Computed values

When NdCo3P2 [Pmmn] is calculated with r²SCAN, the average partial charge on neodymium by Bader partitioning is 1.52 e, the average partial charge on cobalt by Bader partitioning is 0.05 e and the average partial charge on phosphorus by Bader partitioning is -0.83 e.

When LiCSO3F3 [P21/c, no. 14] is calculated with r2SCAN+rVV10, the average partial charge on lithium by Bader partitioning is 0.91 e, the average partial charge on carbon by Bader partitioning is 1.89 e, the average partial charge on sulfur by Bader partitioning is 3.49 e, the average partial charge on oxygen by Bader partitioning is -1.43 e and the average partial charge on fluorine by Bader partitioning is -0.66 e.

When BaAgAuSb2 [I-4m2, no. 119] is calculated with r2SCAN+rVV10, the average partial charge on barium by Bader partitioning is 1.34 e, the average partial charge on silver by Bader partitioning is -0.14 e, the average partial charge on gold by Bader partitioning is -0.68 e and the average partial charge on antimony by Bader partitioning is -0.26 e.

We ran r²SCAN on Hf2TiNiPd3As4 [Pm, no. 6] and found that its average partial charge on hafnium by Bader partitioning is 1.75 e, its average partial charge on titanium by Bader partitioning is 1.45 e, its average partial charge on nickel by Bader partitioning is -0.12 e, its average partial charge on palladium by Bader partitioning is -0.53 e and its average partial charge on arsenic by Bader partitioning is -0.81 e.